Simulation summary

GGA-PBEsol gives Ba2GaO3Br in P4/nmm, #129 (under 3 GPa) an electron effective mass of 0.35 m0.

DFT-LDA predicts that In2GeSTe2 in P3m1 has a N(E) within ~0.2 eV of EF of 0.308 states/eV per atom.